crystal  symmetry  theory  result
(CO2)3(BCl3)  P1, no. 1  r²SCAN+rVV10  theoretical density 1.74 g/cm3; E_compound − E_competing phases 27 meV/atom; cohesive energy (E_coh) 5.17 eV per atom
W2Be3Si  R-3m  r2SCAN meta-GGA  theoretical density 10.73 g/cm3; E_compound − E_competing phases 44 meV/atom; cohesive energy (E_coh) 5.61 eV per atom; total DOS at the Fermi energy 0.32 per eV per atom